We ran r2SCAN+rVV10 on Mg and Zr co-doped wurtzite AlN (16.7% and 16.7% of cation sites, respectively) ((0001) film at -1% biaxial strain, one quasi-random Al32Mg8Zr8N48 cell, uniform polarization reversal through the layered hexagonal structure) (remark: not checked against measurements) and found that its barrier height for polarization switching is 322.5 meV per formula unit, its energy of the polarization-reversed state with respect to the starting state, for a fixed dopant arrangement is -5.9 meV per formula unit and its switched charge density along c divided by two (P_s) is 121.0 μC/cm2.
We ran DFT (LDA) on Ca and Hf co-doped wurtzite AlN (8.33% and 8.33% of cation sites, respectively) ((0001) film at -1% biaxial strain, one quasi-random Al40Ca4Hf4N48 cell, uniform polarization reversal through the layered hexagonal structure) (remark: not checked against measurements) and found that its barrier height for polarization switching is 399.9 meV per formula unit, its energy of the polarization-reversed state with respect to the starting state, for a fixed dopant arrangement is 16.5 meV per formula unit and its switched charge density along c divided by two (P_s) is 129.0 μC/cm2.
We ran DFT-PBEsol on polar orthorhombic (Pca21) ZrO2 with Sn on 6.25% of the cation sites ((111) film at 0% biaxial strain, one quasi-random Zr30Sn2O64 cell, uniform polarization reversal through the tetragonal structure) (remark: not checked against measurements) and found that its barrier height for polarization switching is 37.6 meV per formula unit, its energy of the polarization-reversed state with respect to the starting state, for a fixed dopant arrangement is 0.9 meV per formula unit and its switched charge density along c divided by two (P_s) is 52.5 μC/cm2.
When Ca- and Nb-codoped o-ZrO2 (Pca2₁), Ca at 6.25% and Nb at 12.5% of the cation sublattice (stress-free, one quasi-random Zr26Nb4Ca2O64 cell, uniform polarization reversal with the polar and spacer layers swapping roles) is calculated with DFT (r2SCAN) (remark: not checked against measurements), the barrier height for polarization switching is 35.4 meV per formula unit, the energy of the polarization-reversed state with respect to the starting state, for a fixed dopant arrangement is 5.2 meV per formula unit and the switched charge density along c divided by two (P_s) is 49.8 μC/cm2.
When the polar Pca2₁ phase of Hf0.5Zr0.5O2 with 18.8 cat.% Cr and compensating vacancies on 4.69% of O sites (stress-free, one quasi-random Hf13Zr13Cr6O61 cell, uniform polarization reversal with oxygen crossing the cation planes, through Pbcm) is calculated with HSE06 on r2SCAN+rVV10 geometries (remark: not checked against measurements; an electronic state is unsure), the barrier height for polarization switching is 224.0 meV per formula unit.
We ran HSE06 on r2SCAN+rVV10 geometries on wurtzite AlN with In on 12.5% of the cation sites and Gd on 12.5% of the cation sites (stress-free, one quasi-random Al36In6Gd6N48 cell, lowest unconstrained path found for polarization reversal in 48 formula units) (remark: not checked against measurements) and found that its barrier height for polarization switching is 67.0 meV per formula unit.
When the polar Pca2₁ phase of HfO2 with 6.25 cat.% Y and compensating vacancies on 1.56% of O sites ((001) film at -2% biaxial strain, one quasi-random Hf30Y2O63 cell, uniform polarization reversal with oxygen crossing the cation planes, through Pbcm) is calculated with DFT (r2SCAN) (remark: not checked against measurements), the barrier height for polarization switching is 156.2 meV per formula unit, the energy of the polarization-reversed state with respect to the starting state, for a fixed dopant arrangement is 2.7 meV per formula unit and the switched charge density along c divided by two (P_s) is 67.5 μC/cm2.
We ran DFT (LDA) on hexagonal wurtzite Al0.75Sc0.25N with 4.17% anion-site As doping (stress-free, one quasi-random Al36Sc12N46As2 cell, lowest unconstrained path found for polarization reversal in 48 formula units) (remark: not checked against measurements) and found that its barrier height for polarization switching is 79.6 meV per formula unit.
We ran DFT-PBEsol on wurtzite AlN with Sr on 4.17% of the cation sites and Si on 4.17% of the cation sites (stress-free, one quasi-random Al44Sr2Si2N48 cell, lowest unconstrained path found for polarization reversal in 48 formula units) (remark: not checked against measurements) and found that its barrier height for polarization switching is 88.4 meV per formula unit.
When Cd-doped wurtzite ZnS with Cd on 41.7% of cation sites (stress-free, one quasi-random Zn28Cd20S48 cell, lowest unconstrained path found for polarization reversal in 48 formula units) is calculated with DFT (r2SCAN) (remark: not checked against measurements), the barrier height for polarization switching is 70.4 meV per formula unit.
We ran r2SCAN+rVV10 on Mg and V co-doped wurtzite AlN (25% and 12.5% of cation sites, respectively) (stress-free, one quasi-random Al30Mg12V6N48 cell, lowest unconstrained path found for polarization reversal in 48 formula units) (remark: not checked against measurements) and found that its barrier height for polarization switching is 67.6 meV per formula unit.
When the polar Pca2₁ phase of Hf0.5Zr0.5O2 with 3.12 cat.% Sr and compensating vacancies on 1.56% of O sites ((111) film at +1% biaxial strain, one quasi-random Zr16Hf15SrO63 cell, lowest unconstrained path found for polarization reversal in 32 formula units) is calculated with DFT (LDA) (remark: not checked against measurements), the barrier height for polarization switching is 30.5 meV per formula unit.